Computed values

B$_2$RhTa$_2$ (P4/mbm) by r²SCAN -> computed band gap 0.00 eV
Pr$_2$S$_6$TbTl$_3$ (C2/m) by HSE (remark: 4f levels left out) -> computed band gap 2.17 eV
rutile MoO$_2$ by HSE -> computed band gap 0.00 eV
B$_3$F$_2$LiNd$_6$O$_{13}$ (C2/c) by r²SCAN (remark: 4f levels left out) -> computed band gap 4.84 eV
O$_5$V$_2$ (Fdd2) by GW (G₀W₀@r2SCAN) -> computed band gap 5.10 eV [expt.: O5V2 (Pmmn): band gap 2.1 eV]
C$_2$FeO$_6$Sr (P-1) by HSE -> computed band gap 3.94 eV
F$_{12}$Sb$_2$Xe (P2$_1$) by HSE -> computed band gap 4.66 eV
Cl$_3$TlV (P6$_3$/mmc) by HSE -> computed band gap 3.51 eV
CoPtN (R-3m) by HSE -> computed band gap 0.00 eV
TiNiB3 (Cmcm) by r²SCAN -> computed band gap 0.00 eV
C$_{10}$H$_{10}$Cl$_2$N$_2$OS (P-1) by r2SCAN+rVV10 -> computed band gap 2.86 eV
AlCa$_2$O$_6$Ru (P4/mmm) by HSE -> computed band gap 2.30 eV
CuSiY (P4/nmm) by HSE -> computed band gap 0.00 eV
Ag$_2$AlSe$_4$Sn (I-4) by HSE -> computed band gap 0.00 eV
AgMnO$_4$ (P2$_1$/c) by GW (G₀W₀@r2SCAN) -> computed band gap 1.39 eV
Br$_5$ClOs (P-1) by HSE -> computed band gap 0.71 eV
PbMg(BO3)2 (R-3) by r²SCAN -> computed band gap 2.51 eV
Cl$_6$IrLi (C2) by r2SCAN+rVV10 -> computed band gap 0.00 eV
Cl$_6$Fr$_2$Mo (Fm-3m) by r2SCAN+U+rVV10 -> computed band gap 1.26 eV
CdCl$_5$CsMn (C2/c) by HSE -> computed band gap 4.45 eV
LiAgMgBr4 (Imma) by r2SCAN+rVV10 -> computed band gap 3.37 eV
C9H14Cl3HgN (Ama2) by r2SCAN+rVV10 -> computed band gap 3.55 eV
AgCuF$_3$ (C2/c) by HSE -> computed band gap 3.86 eV
EuO$_6$Ra$_2$Te (Fm-3m) by r²SCAN -> computed band gap 0.00 eV
Y2MgS3 (I4/mmm) by HSE -> computed band gap 0.00 eV
KCo5S8 (C2/m) by HSE -> computed band gap 1.28 eV
CoCs$_3$F$_9$Zn$_2$ (R-3m) by r2SCAN+U -> computed band gap 3.63 eV
F$_6$Sr$_2$Zn (Cmce) by HSE -> computed band gap 7.25 eV
P$_2$S$_6$ScTl (Fdd2) by HSE -> computed band gap 3.28 eV
AgNp$_2$Rb$_3$S$_6$ (C2/m) by r2SCAN+rVV10 -> computed band gap 0.97 eV
Hf$_3$O$_{12}$Sc$_4$ (P-1) by HSE -> computed band gap 6.02 eV
BaGd$_2$O$_{10}$Si$_3$ (P2$_1$/m) by HSE -> computed band gap 6.54 eV